Simulation summary

the aqueous-phase ligand exchange [Sn(C$_{3}$H$_{2}$O$_{4}$)(H$_{2}$O)$_{2}$] + C$_{3}$H$_{2}$O$_{4}$²⁻ → [Sn(C$_{3}$H$_{2}$O$_{4}$)$_{2}$]²⁻ + 2 H$_{2}$O (ligand, in any protonation state: malonate) was studied in PBE0-D3(BJ)/SMD//B3LYP-D4 with 12 explicit outer waters (remark: the same calculation in ωB97M-V/SMD missed its lab check; the method's mean absolute error on like measurements is 3.3 log units), where its log10 of the binding constant at 25 °C equals 3.0.
Co(CO)$_{2}$ on Al/Co-terminated CoAl(110) with 6.6 preadsorbed CO per nm² (slab cell with a surface area of 0.91 nm²) was studied in rev-vdW-DF2 (remark: the program warned about an electronic state; the layer rearranges into a higher form than its reference, and a lower one may exist), where its net Bader charge on the adsorbate equals -0.99 e, its work function change on adsorption equals 0.24 eV and its highest harmonic wavenumber of the adsorbate equals 2002 cm-1.
A gallium–gallium defect pair (Ga$_{\mathrm{Zr}}$–Ga$_{\mathrm{Zr}}$) in monoclinic zirconia (space group P2$_{1}$/c, no. 14) (defect charge of -2) was studied in r²SCAN, where its Bader charge of Zr (one atom 4.2 Å from the defect's centre) equals 2.65 e and its Bader charge of O (one atom 4.4 Å from the defect's centre) equals -1.32 e.
Within transition-state theory with Eckart tunneling on ωB97M-V//ωB97X-D3(BJ), the gas-phase ligand exchange Sc(acac)3 + BH3 → ScH(acac)2 + BH2OC(CH3)(CHC(CH3)(O)) (acac: acetylacetonate) (remark: not checked against measurements) is found to have a log10 of the reaction probability per collision (100 °C, high-pressure limit) of -18.7, a log10 of the reaction probability per collision (200 °C, high-pressure limit) of -15.8, a log10 of the reaction probability per collision (300 °C, high-pressure limit) of -14.0 and a log10 of the reaction probability per collision (400 °C, high-pressure limit) of -12.6.
Within r²SCAN, a Zn atom (bonded to 5 O; to 4 O without the defect; 2.99 Å from the defect) at an O vacancy with one H 4.0 Å away (charge +1; as H on metal; the missing O was bonded to 1 In and 2 Zn; the metals nearest to the vacant site are Zn at 1.8 Å, In at 2.2 Å, Zn at 2.3 Å, In at 2.8 Å and Ga at 3.1 Å) in a-InGaZnO$_{4}$ cooled at a rate of 270 × 10¹² K/s (remark: such values missed their lab check; a learned potential made the glass; includes a lasting rearrangement of the glass) is found to have a quadrupole coupling C_Q of ⁶⁷Zn of -27.9 MHz and a field-gradient asymmetry η of 0.56.
the reaction NiCp(NO)* → Ni(Cp)* + NO* on Si-terminated NiSi2(111) precovered with 7.8 Cl per nm² (slab cell with a surface area of 1.15 nm²) was studied in harmonic transition-state theory on optB88-vdW//rev-vdW-DF2 (remark: the same calculation in rev-vdW-DF2 missed its lab check on clean surfaces' barriers; an adsorbed state may be short-lived; the surface itself rearranges; the layer rearranges into a higher form than its reference, and a lower one may exist; only an estimate, as no saddle converged; may be too fast, as any rise to the separated fragments isn't counted), where its log10 of the forward rate constant in s⁻¹ (200 °C) equals 1.6, its log10 of the forward rate constant in s⁻¹ (300 °C) equals 3.1 and its log10 of the forward rate constant in s⁻¹ (400 °C) equals 4.1.
Platinum replacing gallium (Pt$_{\mathrm{Ga}}$) in beta-gallium oxide (space group C2/m, no. 12) (charge 0, spin 1/2, on the Ga site with 6 O at a mean 2.00 Å, about C1 symmetry, nucleus: Ga with 6 O at 1.89 to 2.11 Å, 3.1 Å from the atom with the most spin) was studied in HSE06 (remark: the isotropic part lacks core polarization), where its isotropic ⁶⁹Ga hyperfine coupling a equals -22.8 MHz and its axial ⁶⁹Ga hyperfine coupling b (A∥ = a + 2b) equals 0.61 MHz.
Within r2SCAN+rVV10, a Hf atom (bonded to 4 N, and to O and F of the surface) of intact adsorbed Hf(NMe2)4 on fluorinated m-HfO$_{2}$(001) with 7.6 bridging F/nm² (adsorbed at an areal density of 0.95/nm²) (remark: one of several forms of this termination; the surface is metastable, as it has a lower form) is found to have a shortest bond length Hf-N of 2.03 Å, a longest bond length Hf-N of 2.33 Å, a bond length Hf-O (to the surface) of 2.16 Å, a bond length Hf-F (to the surface) of 2.40 Å and a height above the adsorbate-free surface's top heavy atom of 1.7 Å.
Within r²SCAN, O on Se's site next to P on Se's site in 2H-WSe2 (space group P63/mmc) (2H polytype, at the measured lattice, charge 0, C1 symmetry, local vibrational mode: the highest of 7) is found to have an isotope shift of the harmonic wavenumber (¹⁸O in place of ¹⁶O at the defect's O) of -28.1 cm-1.
SiH3CH3 adsorbed on Ni/Si-terminated NiSi(111) precovered with 1.9 (Cp) per nm² (1.54 nm² cell) was studied in rev-vdW-DF2 (remark: an adsorbed state may be short-lived), where its net Bader charge on the adsorbate equals -0.03 e, its work function change on adsorption equals 0.16 eV and its highest harmonic wavenumber of the adsorbate equals 3020 cm-1.
A free-standing (100) nanofilm (thickness 1.32 nm) of cubic TaN (tantalum nitride) (space group Fm$\bar{3}$m, no. 225) (thickness of 6 atomic planes) was studied in PBEsol on rescaled r2SCAN geometries (remark: this method missed its lab check on elements' work functions), where its work function equals 3.22 eV.
Oxygen replacing carbon (O$_{\mathrm{C}}$) in 4H-silicon carbide (space group P6$_{3}$mc, no. 186) (polytype 4H, total charge Q = +1, local symmetry Cs) was studied in HSE06 at r2SCAN's lattice, where its mean distance from O to 3 Si neighbours (for the defect's O) equals 1.849 Å.